{"formula": "GaFe2Sm5", "sg": "I4/mcm", "xc": "r2SCAN meta-GGA", "density [g/cm³]": 7.54, "states at Fermi level [per eV per atom]": 0.74}
{"formula": "Sc3B4", "sg": "Immm", "xc": "r2SCAN meta-GGA", "energy of formation [eV per atom]": -0.71}
{"formula": "HfMn3Co8Si4", "sg": "Pm-3m", "xc": "r2SCAN meta-GGA", "volume [Å³ per atom]": 11.4}
{"formula": "SnAl2CdAs4", "sg": "Pmn21", "xc": "HSE06 hybrid DFT", "calculated band gap [eV]": 1.49}